YNpIr₃In (P3̄m1, trigonal) was studied in r²SCAN, where its maximum atomic magnetic moment μ_max equals 3.49 Bohr magnetons, its volume magnetization μ0M equals 0.00 T, its magnitude of the spin polarisation P at the Fermi energy equals 0.0 % and its energy gain of the FM state over the most stable alternative spin configuration equals -22.3 meV per magnetic atom.
K₄As₂O₇I₂ (C2, monoclinic) was studied in r²SCAN, where its D_calc equals 3.13 g/cm³, its ΔE vs. competing phases equals 59 meV/atom and its cohesive energy Ec equals 3.65 eV per atom.